{"formula": "clean Al(111) single-crystal surface", "case": "ordered monolayer of the sulfonic acid C6H6O3S (R-SO3H → RSO3* + ½ H2, R = phenyl), molecular coverage 4.15 nm⁻², 2 per periodic cell", "xc": "r2SCAN+rVV10 on rev-vdW-DF2 geometries", "remark": "not checked against measurements", "work function of the uncoated surface [eV]": 4.15}
{"formula": "uncoated θ-TaN(0001) whose outermost layer is Ta", "case": "ordered monolayer of the phosphonic acid C4H11O3P (R-PO(OH)2 → RPO3H* + ½ H2, R = butyl), molecular coverage 3.36 nm⁻², 1 per periodic cell", "xc": "optB88-vdW on rev-vdW-DF2 geometries", "remark": "not checked against measurements; noisy by about 0.05 eV", "work function of the uncoated surface [eV]": 5.26}
{"formula": "clean Ir(111) single-crystal surface", "case": "ordered monolayer of the alcohol C12H26O (R-OH → RO* + ½ H2, R = dodecyl), molecular coverage 4.49 nm⁻², 2 per periodic cell", "xc": "BEEF-vdW on rev-vdW-DF2 geometries", "remark": "not checked against measurements", "work function of the uncoated surface [eV]": 5.72}
{"formula": "clean Ti(0001) single-crystal surface", "case": "ordered monolayer of the carboxylic acid C7H6O2 (R-COOH → RCOO* + ½ H2, R = phenyl), molecular coverage 3.37 nm⁻², 1 per periodic cell", "xc": "optB88-vdW on rev-vdW-DF2 geometries", "remark": "not checked against measurements; r2SCAN+rVV10's magnetism here may be an artefact; noisy by about 0.05 eV", "work function of the uncoated surface [eV]": 4.58}
{"formula": "bare TiN(100) surface", "case": "ordered monolayer of the alkyne C12H5F17 (R-C≡CH → RCC* + ½ H2, R = 1H,1H,2H,2H-perfluorodecyl), molecular coverage 2.8 nm⁻², 1 per periodic cell", "xc": "optB88-vdW on rev-vdW-DF2 geometries", "remark": "not checked against measurements; noisy by about 0.05 eV", "work function of the uncoated surface [eV]": 3.19}
{"formula": "clean Pt(111) single-crystal surface", "case": "ordered monolayer of the phosphonic acid C6H2F5O3P (R-PO(OH)2 → RPO3H* + ½ H2, R = pentafluorophenyl), molecular coverage 3 nm⁻², 1 per periodic cell", "xc": "optB88-vdW on rev-vdW-DF2 geometries", "remark": "not checked against measurements; noisy by about 0.05 eV", "work function of the uncoated surface [eV]": 6.00}
{"formula": "clean Ta(110) single-crystal surface", "case": "ordered monolayer of the alkyne C20H38 (R-C≡CH → RCC* + ½ H2, R = octadecyl), molecular coverage 4.35 nm⁻², 1 per periodic cell", "xc": "optB88-vdW on rev-vdW-DF2 geometries", "remark": "not checked against measurements; noisy by about 0.05 eV", "work function of the uncoated surface [eV]": 4.99}
{"formula": "bare NiAl(110) surface", "case": "ordered monolayer of C6H6O (R-OH → RO* + ½ H2, R = phenyl), molecular coverage 4.33 nm⁻², 2 per periodic cell", "xc": "optB88-vdW on rev-vdW-DF2 geometries", "remark": "not checked against measurements; noisy by about 0.05 eV", "work function of the uncoated surface [eV]": 4.88}
{"formula": "bare Au(111)", "case": "ordered monolayer of the thiol C11H22S (R-SH → RS* + ½ H2, R = undec-10-enyl), 5.49 molecules per nm², 2 per cell", "xc": "optB88-vdW on rev-vdW-DF2 geometries", "remark": "not checked against measurements; noisy by about 0.05 eV; without the herringbone reconstruction", "work function of the uncoated surface [eV]": 5.49}
{"formula": "clean Re(0001) single-crystal surface", "case": "ordered monolayer of the phosphonic acid C4H11O3P (R-PO(OH)2 → RPO3H* + ½ H2, R = butyl), molecular coverage 4.36 nm⁻², 2 per periodic cell", "xc": "optB88-vdW on rev-vdW-DF2 geometries", "remark": "not checked against measurements; noisy by about 0.05 eV", "work function of the uncoated surface [eV]": 5.26}